DFT results

* In-Ga-Zn oxide (amorphous, 1:3:2 metal atomic ratio), O atom (bonded to 2 Ga and 1 Zn at 1.81 to 1.99 Å), defect-free, melt-quenched sample 5: LAK on r²SCAN geometries (remark: such values missed their lab check; a learned potential made the glass) quadrupole coupling C_Q of ¹⁷O 4.93 MHz
* P21/c phase of HfO₂, coherent with the (011) plane of the polar phase at +2% biaxial strain, in its own most stable orientation: r²SCAN+rVV10 monoclinic angle 94.2 degrees, volume per cation site 32.64 Å³, mean in-plane stress (positive if tensile) -4.1 GPa